According to r²SCAN+rVV10, tricarbonyl(2,3-dimethylbutadiene)ruthenium adsorbed on bare amorphous HfO2 (1.19 nm² cell) (remark: one patch of a glass that a learned potential made) has a Δμ_z of the cell on adsorption, with z along the outward normal and positive meaning positive end outward of 0.84 e Å, a zero-point energy correction to the adsorption energy of 0.03 eV and an adsorption entropy from harmonic vibrational frequencies at 250 °C and 1 bar of -207 J/(mol K).
At the r²SCAN+rVV10 level, (1-ethyl-1,4-cyclohexadiene)(ethylbenzene)ruthenium adsorbed on dried amorphous SiO₂ surface exposing strained Si sites (free OH density 1.4 nm⁻²) (lateral cell area: 1.45 nm²) (remark: a lower, reacted state exists; one patch of a glass that a learned potential made; the slab has a lower form) shows a Δμ_z of the cell on adsorption, with z along the outward normal and positive meaning positive end outward of -0.12 e Å and a zero-point energy correction to the adsorption energy of 0.04 eV.